Calculated properties

Formula	Symmetry	System	Functional	Remark	Result
3C-SiC	-	phosphorus-on-carbon substitution, on 1 of 27 sublattice sites	MS2	doubtful	total spin moment per cell 0.322 μ_B; largest single-site spin moment (m_max) 0.002 μ_B
hexagonal CsMgCl3	P63/mmc	(11-20) surface, 14.9 Å film	PET-OMAD-S (machine-learned potential)	-	specific surface energy 0.15 J m⁻²
ordered In0.5GaAl0.5O3	Cm	neutral aluminum-on-gallium antisite (4-fold site), supercell size: 30 atoms, reference: pure elements	GGA-PBE	-	ΔEf -2.57 eV
D03 Fe3Ni	-	-	GGA-PBEsol	-	magnetic moment per atom 2.11 μ_B/atom
Ni	Fm-3m	(001) facet, slab thickness = 8.7 Å	LDA	doubtful	magnetic moment per atom 0.64 μ_B/atom
ordered Sn0.25Si0.25Ge0.5	R3m	-	LAK	-	electronic density of states near the Fermi level (within about 0.4 eV) 0.035 states/eV per atom
HfSi2GeO8	P-1	-	GGA-PBE	doubtful: it includes the strain energy of another functional's geometry	formation energy -2.49 eV per atom
wurtzite GaSb	P63mc	(11-20) surface, 8.6 Å film	GGA-PBEsol	-	mean distance to the closest neighbouring atom 2.625 angstrom; geometric slab thickness excluding atomic radii 6.965 angstrom; smallest interatomic separation 2.608 angstrom
Ti8Si7Ge	C2/m	Ga substituting for Si (site 2 of 5), 1 in 14	GGA-PBEsol	-	lattice constant a 8.280 angstrom; lattice parameter b 7.300 angstrom; c lattice constant 7.595 angstrom; average distance from the dopant site to its 12 nearest neighbors 2.753 angstrom; relative change in volume per atom 0.357 %
CaPd3O4	Pm-3n	F substituting for O, 1 in 16	GGA-PBE	doubtful: it includes the strain energy of another functional's geometry	substitutional energy -0.15 eV
theta-Al2Cu	-	(101) facet, slab thickness = 9.5 Å	PET-OMAD-S (machine-learned potential)	-	specific surface energy 1.23 J m⁻²
ordered Mo0.25W0.75Se2	-	two-dimensional crystal	LDA	doubtful: it includes the strain energy of another functional's geometry	mixing energy relative to isostructural MoSe2 and WSe2 sheets -1.226 meV/atom